Computed values

PET-OMat-S (machine-learned potential) predicts that AgNiCu2 (space group Pmm2) has a bulk modulus of 137 GPa.
HSE06 gives Mg2TiCd (space group P4/mmm) (remark: not the ground state) a bulk modulus of 55 GPa.
PBEsol gives Cd2Zn3S3Se2 (space group R3m) a bulk modulus of 63 GPa.
PET-MAD-S 1.6 (machine-learned potential) gives Ta5Mo (space group P4/mmm) a bulk modulus of 151 GPa.
PET-MAD-S 1.6+D3(BJ) (machine-learned potential) gives BaInBO3F2 (space group P6_3/m) a bulk modulus of 75 GPa.
PBEsol gives TaNbAs2P2 (space group Cm) a bulk modulus of 157 GPa.
PET-OMat-S (machine-learned potential) gives Al7NAs6 (space group R3) a bulk modulus of 77 GPa.
PET-OMat-S (machine-learned potential) predicts that Ti2MnFePt4 (space group Cmmm) has a bulk modulus of 114 GPa.
PBEsol predicts that MoAl5 (space group P6_322) has a bulk modulus of 127 GPa.
EAM (force field) gives Ta4CuAu2 (space group Cmmm) a bulk modulus of 164 GPa.
SevenNet-l3i5 (machine-learned potential) gives InAlO3 (space group Pm-3m) a bulk modulus of 192 GPa.
MACE-MPA-0 (machine-learned potential) gives Ba3ZnO4 (space group R-3c) a bulk modulus of 68 GPa.
SevenNet-l3i5+D3(BJ) (machine-learned potential) predicts that Sr2HfSe4 (space group Pbam) has a bulk modulus of 51 GPa.
PBEsol gives Sc3SeS2 (space group Immm) a bulk modulus of 103 GPa.
r2SCAN gives Mg2Cd3Te5 (space group I-4m2) a bulk modulus of 39 GPa.
r2SCAN+rVV10 gives Sn2SSeTe2 (space group P3m1) a bulk modulus of 30 GPa.
PET-OMat-S (machine-learned potential) gives ZrNi6Si4 (space group P-6m2) a bulk modulus of 183 GPa.
PBEsol gives NbRhSb (space group F-43m) a bulk modulus of 172 GPa.
PET-OMat-S (machine-learned potential) gives Zn5SSe3Te (space group Imm2) a bulk modulus of 55 GPa.
LDA predicts that CdMg3O4 (space group Cmmm) has a bulk modulus of 169 GPa.
PET-MAD-S 1.6 (machine-learned potential) gives CdLuAsS (space group R3m) a bulk modulus of 51 GPa.
PBEsol predicts that BaCaAuBi (space group F-43m) has a bulk modulus of 41 GPa.
LDA gives SnHgSe2 (space group P6_3mc) a bulk modulus of 35 GPa.
PBEsol predicts that NaLiNb2O4 (space group P-3m1) (1 + 1 superlattice) has a bulk modulus of 162 GPa.